First-principles data

* Fe3Li3NbO8 [R-3m, No. 166], -1.5% uniaxial strain along [0001]: DFT (PBE) mean transverse strain 0.197 %
* C2GeSn3 [I-4m2, No. 119], -2% uniaxial strain along [110]: DFT (PBEsol) mean transverse strain 0.715 %